According to r2SCAN+D3(BJ), monoclinic BiS₃Sb₃Te₃ (Cm) has an average volume per atom of 29.2 Å³ per atom.